compound	method	Mo-N bond length in the transition state (breaking bond) [Å]	ν_imag of the transition state (magnitude, slab frozen) [cm⁻¹]	Bader charge on the adsorbate in the transition state (net) [e]	ZPE correction to E_a,fwd [eV]
reaction Mo(N(CH3)2)3N* → Mo(N(CH3)2)2N* + N(CH3)2* on Mo/N-terminated β-Mo2N(001)	rev-vdW-DF2	3.27	116	-0.97	-0.03